First-principles data

Task: estimate the HSE06+D3(BJ) result for C12H10Cl2HgN2O4 in P-1 (at 2 GPa).
Answer: electron effective mass m* 2.92 m_0

Task: estimate the PBEsol result for NaAlSe2 in No. 122.
Answer: electron effective mass m* 0.21 m_0

Q: What does r²SCAN+D3(BJ) give for CH4N2Se in P-421m (remark: doubtful: the result may have an error that comes from the set-up or the analysis)?
A: The electron effective mass m* is 1.83 m_0.

Task: estimate the r²SCAN-L result for BAl2N2As in P3m1.
Answer: electron effective mass m* 0.29 m_0

Task: estimate the PBEsol result for FrRbMnF5 in No. 47 (remark: doubtful).
Answer: electron effective mass m* 8.29 m_0

Task: estimate the r²SCAN+rVV10 result for MgSn2Cl6 in C2/m.
Answer: electron effective mass m* 0.62 m_0

Q: What does rev-vdW-DF2 give for Hf2Te3SCl4 in No. 8 (remark: doubtful)?
A: The electron effective mass m* is 0.36 m_0.

Task: estimate the PBEsol result for AuAlO2 in No. 33.
Answer: electron effective mass m* 0.97 m_0